{"compound": "H at the coincidence interface of Cu(111) with N-terminated WC-type TaN(0001)", "system": "most stable site, one solute atom per 0.66 nm², matched at 4:3 surface cells, rotated by 30°, TaN strained by -0.6% and -0.6%", "method": "r2SCAN", "remark": "an idealized interface, with no sites tried inside the TaN", "shortest H-N distance from the solute [Å]": 1.02, "Bader charge of the H solute [e]": 0.36, "Voronoi volume of the H solute [Å³]": 9.9}